DFT results

Task: estimate the r2SCAN result for the (021) surface of Ti5Si4 (space group Pnma).
Answer: WF 4.10 eV